Computed values

compound; space group; system; theory; remark; result
MgO; -; vanadium replacing Mg, charge +1, spin 1, about D4h symmetry, nucleus: V with 6 O at 2.02 to 2.08 Å, part of the defect and with the most spin; r2SCAN on HSE06 geometries; not checked against measurements; ⁵¹V nuclear quadrupole coupling constant (NQCC) 7.96 MHz
anatase TiO2; I4_1/amd; vanadium replacing Ti, charge +2, spin 1/2, about C1 symmetry, nucleus: V with 6 O at 1.69 to 2.09 Å, part of the defect, 2.09 Å from the atom with the most spin; HSE06; "not checked against measurements; a lower, rearranged state exists"; "⁵¹V nuclear quadrupole coupling constant (NQCC) -3.50 MHz; quadrupolar asymmetry parameter ηQ 0.69"
zircon-type HfSiO4; -; vanadium replacing Hf, charge 0, spin 1/2, about D2d symmetry, nucleus: V with 8 O at 2.05 to 2.17 Å, part of the defect and with the most spin; r2SCAN on HSE06 geometries; not checked against measurements; ⁵¹V nuclear quadrupole coupling constant (NQCC) -12.2 MHz
Si; -; complex of the vanadium interstitial and a substitutional Au impurity, charge -1, spin 3/2, about C3v symmetry, nucleus: V with 9 Si at 2.49 to 2.72 Å and 1 Au at 2.61 Å, part of the defect and with the most spin; HSE06; "not checked against measurements; sensitive to the k-mesh"; "⁵¹V nuclear quadrupole coupling constant (NQCC) 1.01 MHz; quadrupolar asymmetry parameter ηQ 0.00"